DFT results

We ran DFT (PBEsol) on a Sn-on-Al substitution in CdAlAsSe (space group R3m) (1 in 7) and found that its theoretical max. energy gap near E$_{F}$ is 0.754 eV and its theoretical energy of the lowest unoccupied state relative to the highest occupied state is 0.000 eV.
When the (100) face of Ga$_{2}$BAs$_{3}$ (space group I-4m2) (5.6 Å film) is calculated with DFT (PBEsol) (remark: doubtful), the WF is 4.96 eV.
We ran DFT (PBEsol) on the (010) face of Ti$_{2}$WCo$_{3}$Ge$_{3}$ (space group Amm2) (10.5 Å film) and found that its WF is 4.07 eV.
When TiCrAl$_{4}$Ga$_{2}$ (space group P4/mmm) is calculated with PBEsol+DMFT, the largest lasting magnetic moment of any d shell in the paramagnetic regime is 1.633 μ_B and the largest unscreened (instantaneous) d-shell local moment is 2.474 μ_B.
We ran r2SCAN meta-GGA on a Mg-on-Zn substitution in LaZnC (space group C2/m) (1 in 8) and found that its substitution energy is 0.71 eV.
We ran r2SCAN meta-GGA on Br substituting for O (4-fold site) in bridgmanite (MgSiO3) (space group Pnma) (1 in 24) and found that its substitution energy is 11.65 eV.
We ran PET-OMat-S (machine-learned potential) on TaNb3W4 (space group I4mm) and found that its polycrystalline transverse sound velocity is 2.180 km s⁻¹ and its elastic Debye temperature θ$_{D}$ is 283.6 K.
We ran r2SCAN meta-GGA on the (10-10) face of LaRhIn (space group P-62m) (19.6 Å film) and found that its WF is 2.81 eV.
When a Ni-on-Ge substitution (site 1 of 2) in Pd$_{2}$Ge (space group P31m) (1 in 9) is calculated with r²SCAN+rVV10, the density of states within about 0.4 eV of the Fermi energy is 0.361 states/eV per atom, the spin polarization around the Fermi energy is -11.87 %, the net spin magnetic moment per cell is 1.722 μ_B and the largest local spin magnetic moment μ$_{spin}$ is 1.219 μ_B.
We ran r2SCAN meta-GGA on the (110) face of TaRhCoZn (space group F-43m) (4.2 Å film) and found that its magnetization M is 0.00 Bohr magnetons per atom.
We ran PET-MAD-S 1.6 (machine-learned potential) on CaAg2ZnF8 (space group C2/m) and found that its bulk modulus K is 73 GPa.
We ran DFT (PBEsol) on a Mg-on-Ag substitution in stannite Ag$_{2}$CdGeSe$_{4}$ (1 in 8) and found that its substitution energy is -1.58 eV.
When SnPb2CdTe4 (space group P2/m) is calculated with DFT (PBEsol), the ΔE$_{f}$ is -0.31 eV atom⁻¹.
We ran r²SCAN+D3(BJ) on RbNa$_{2}$TaSe$_{4}$ (space group I-42m) and found that its harmonic average of the effective mass of holes over crystal directions is 1.071 m_0.
When a P-on-Se substitution (next to 1 Cd and 3 Hg) in Cd$_{2}$Hg$_{2}$Se$_{3}$Te (space group P3m1) (1 in 12) is calculated with DFT (PBEsol), the substitution energy is 1.27 eV.
When a neutral Co-on-Mg antisite in MgCo (space group Fd-3m) (24-atom cell) is calculated with DFT (PBEsol), the density of states within about 0.4 eV of the Fermi energy is 1.045 states/eV per atom, the spin polarization around the Fermi energy is -46.05 %, the net spin magnetic moment per cell is 15.02 μ_B and the largest local spin magnetic moment μ$_{spin}$ is 1.590 μ_B.
When a N-on-O substitution in Na$_{2}$H$_{4}$AlO$_{4}$Cl (space group P4/nmm) (1 in 16) is calculated with evGW0@r²SCAN, the theoretical energy of the lowest unoccupied state relative to the highest occupied state is 5.857 eV.
When the (10-10) face of MgYPd$_{4}$Sn$_{2}$ (space group R-3m) (6.7 Å film) is calculated with HISS, the WF is 3.87 eV.
We ran r2SCAN meta-GGA on a Si-on-Ga substitution in Ba$_{2}$GaSn$_{6}$ (space group Fm-3m) (1 in 4) and found that its unit-cell edge length a is 10.37 Å.
We ran vdW-DF2 on AlGaPSb (space group Pm) and found that its G$_{VRH}$ is 32.64 GPa, its E$_{Hill}$ is 79.76 GPa, its maximum phonon frequency at Γ (simulation cell) is 381.9 cm-1, its alloy formation enthalpy from the Pmn21 parent compounds Ga$_{2}$PSb and Al$_{2}$PSb is 2.682 meV atom⁻¹, its Poisson's ratio (Voigt–Reuss–Hill average) is 0.222 and its calculated Vickers hardness (empirical relation) is 4.929 GPa.
When Zr$_{3}$Nb$_{2}$Sn$_{3}$ (space group P6$_{3}$/mcm) is calculated with r2SCAN meta-GGA, the unit-cell edge length a is 8.376 Å and the cell length c is 5.618 Å.
We ran r2SCAN meta-GGA on the (10-10) face of Sc$_{3}$Ir$_{2}$In$_{3}$ (space group P-62m) (19.2 Å film) (remark: doubtful) and found that its density of states within about 0.2 eV of the Fermi energy is 0.557 states/eV per atom.
When CoNiGeSi (space group Pmm2) is calculated with DFT (PBEsol), the volume per atom is 11.8 A^3/atom.
We ran r2SCAN meta-GGA on neutral antisite Ti on the Ta sublattice (8-fold site) in TiTa (space group P4/mmm) (32-atom cell) and found that its mean radial displacement of the defect's first coordination shell (positive outward) is 0.000 Å and its max. displacement of host atoms is 0.191 Å.